Computed values

| Crystal | Symmetry | Case | Theory | Remark | Result | lab value |
|---|---|---|---|---|---|---|
| LaTi2In3 | #123 | - | GGA-PBEsol | - | density of states within about 0.2 eV of the Fermi level 1.112 states/eV per atom; spin polarisation near the Fermi level -17.82 %; largest spin moment on one atom 0.245 μB | - |
| delta-Pd2Al3 | #164 | 1.5 GPa | r²SCAN | - | density of states within about 0.2 eV of the Fermi level 0.213 states/eV per atom | - |
| TiN | #221 | - | GGA-PBEsol | - | density of states within about 0.2 eV of the Fermi level 0.790 states/eV per atom; shear modulus (Hill average) 90.12 GPa; Young's modulus (Hill average) 238.2 GPa; elastic constant C11 422.7 GPa; elastic constant C12 121.8 GPa; elastic constant C44 63.11 GPa | TiN (Fm-3m): Young's modulus 450 GPa (298 K); TiN (cubic, Fm-3m): shear modulus 192 GPa |
| NbNiSn | P63/mmc | - | HSE06 | - | density of states within about 0.2 eV of the Fermi level 0.381 states/eV per atom | - |
| SrCu2Ga | R-3m | - | HSE06 | - | density of states within about 0.2 eV of the Fermi level 0.385 states/eV per atom; mean Fermi velocity 7.497 10⁵ m/s | - |
| YAgSn | #216 | - | GGA-PBEsol | - | density of states within about 0.2 eV of the Fermi level 0.132 states/eV per atom; shear modulus (Hill average) 38.70 GPa; Young's modulus (Hill average) 99.88 GPa; elastic constant C11 123.5 GPa; elastic constant C12 57.32 GPa; elastic constant C44 42.96 GPa | - |
| Zr2VAl3 | R-3m | +2.4% uniaxial strain along [0001], other dimensions held | TM | - | density of states within about 0.2 eV of the Fermi level 0.868 states/eV per atom; spin polarisation near the Fermi level -7.15 %; largest spin moment on one atom 0.722 μB | - |
| Ag2Te2Se | #12 | - | PBEsol+SOC | - | density of states within about 0.2 eV of the Fermi level 0.525 states/eV per atom | - |
| Nb2GaC MAX phase | #194 | under biaxial strain of +0.75% in the (0001) plane | GGA-PBEsol | - | density of states within about 0.2 eV of the Fermi level 0.433 states/eV per atom; energy relative to the unstrained cell 1.503 meV/atom; mean in-plane stress, positive in tension 2.243 GPa | - |
| Nb2Cu3 | #71 | at the lattice parameters of Nb2Pd3 | vdW-DF2 | - | density of states within about 0.2 eV of the Fermi level 0.842 states/eV per atom | - |
| Ba3InO | Pm-3m | - | HSE06 | - | density of states within about 0.2 eV of the Fermi level 0.809 states/eV per atom | - |
| Zr2VC3 | P-3m1 | - | mBEEF | - | density of states within about 0.2 eV of the Fermi level 0.377 states/eV per atom | - |
| cubic BaFeO3 | #221 | - | r²SCAN+rVV10 | - | density of states within about 0.2 eV of the Fermi level 0.126 states/eV per atom; spin polarisation near the Fermi level 69.08 %; largest spin moment on one atom 3.381 μB | - |
| Sc4PdNi2Cu | #166 | +3% shear, axes [0001] and [1-100] | HSE12s | - | density of states within about 0.2 eV of the Fermi level 0.507 states/eV per atom; energy relative to the unstrained cell 2.133 meV/atom; shear stress 1.386 GPa | - |
| FeNiSi2 | #123 | - | BLYP | - | density of states within about 0.2 eV of the Fermi level 0.518 states/eV per atom; mean Fermi velocity 3.855 10⁵ m/s; spin polarisation near the Fermi level -25.05 %; largest spin moment on one atom 0.965 μB | - |
| hexagonal TiB2 | - | (10-10) in-plane biaxial strain of +2.4%, no out-of-plane cell relaxation | HSE06 | - | density of states within about 0.2 eV of the Fermi level 0.107 states/eV per atom; energy relative to the unstrained cell 20.09 meV/atom; mean in-plane stress, positive in tension 15.16 GPa | - |
| CuAg3 | #221 | at the lattice parameters of PdAg3 | r²SCAN | - | density of states within about 0.2 eV of the Fermi level 0.271 states/eV per atom; Drude plasma energy (mean over directions) 8.641 eV; resistivity times mean free path, ρλ (mean over directions) 8.766 10⁻¹⁶ Ω m² | - |
| TiCu2 | #191 | - | HSE06 | - | density of states within about 0.2 eV of the Fermi level 0.444 states/eV per atom; mean Fermi velocity 6.360 10⁵ m/s | - |
| MgHfRuRh | #216 | - | r²SCAN | - | density of states within about 0.2 eV of the Fermi level 0.529 states/eV per atom; mean Fermi velocity 5.927 10⁵ m/s; Drude plasma energy (mean over directions) 5.813 eV; resistivity times mean free path, ρλ (mean over directions) 9.231 10⁻¹⁶ Ω m² | - |
| Rh2CdZn3 | Cmmm | - | r²SCAN+D3(BJ) | - | density of states within about 0.2 eV of the Fermi level 0.312 states/eV per atom | - |
| Hf3NbC4 | #65 | - | optB88-vdW | - | density of states within about 0.2 eV of the Fermi level 0.212 states/eV per atom | - |
| Zn2Sb | P63/mmc | - | LDA | - | density of states within about 0.2 eV of the Fermi level 0.342 states/eV per atom | - |
| ZrCdAg2 | #119 | - | LDA | - | density of states within about 0.2 eV of the Fermi level 0.428 states/eV per atom; mean Fermi velocity 4.829 10⁵ m/s | - |
| Au3Ag2 | #12 | under biaxial strain of +1.2% in the (001) plane | HSE06 | - | density of states within about 0.2 eV of the Fermi level 0.217 states/eV per atom; energy relative to the unstrained cell 1.567 meV/atom; mean in-plane stress, positive in tension 1.276 GPa | - |
| ordered In0.5Ga0.5Te | #123 | 1.5 GPa | HSE06 | doubtful | density of states within about 0.2 eV of the Fermi level 0.372 states/eV per atom; mean Fermi velocity 8.379 10⁵ m/s | - |
| PdB3 | #187 | - | r²SCAN | - | density of states within about 0.2 eV of the Fermi level 0.300 states/eV per atom; mean Fermi velocity 5.780 10⁵ m/s; Drude plasma energy (mean over directions) 6.213 eV; Drude plasma energy (in the basal plane) 4.790 eV; Drude plasma energy (along c) 8.363 eV; resistivity times mean free path, ρλ (mean over directions) 8.878 10⁻¹⁶ Ω m² | - |
| MnFe2Si | Fm-3m | -0.8% biaxial strain in the (110) plane | GGA-PBEsol | - | density of states within about 0.2 eV of the Fermi level 0.986 states/eV per atom; mean Fermi velocity 1.345 10⁵ m/s; spin polarisation near the Fermi level 98.11 %; largest spin moment on one atom 2.387 μB; energy relative to the unstrained cell 2.088 meV/atom; mean in-plane stress, positive in tension -4.144 GPa | - |
| Mg4RhCu | #123 | - | LDA | - | density of states within about 0.2 eV of the Fermi level 0.280 states/eV per atom | - |
| ordered Sn0.375Si0.625 | #160 | - | MGGAC | - | density of states within about 0.2 eV of the Fermi level 0.131 states/eV per atom | - |
| SrPt2Zn3 | P6/mmm | +2.25% shear strain between [11-20] and [1-100] | rev-vdW-DF2 | - | density of states within about 0.2 eV of the Fermi level 0.353 states/eV per atom | - |
| SnHf3CGe3 | #156 | - | r²SCAN | - | density of states within about 0.2 eV of the Fermi level 0.146 states/eV per atom | - |
| MoZn2Al | #123 | - | HISS+SOC | - | density of states within about 0.2 eV of the Fermi level 0.332 states/eV per atom; mean Fermi velocity 5.981 10⁵ m/s | - |